Simulation summary

With r2SCAN+SOC, we obtain for BaY4In5 (space group No. 123) a volume per atom of 28.5 Å³/atom.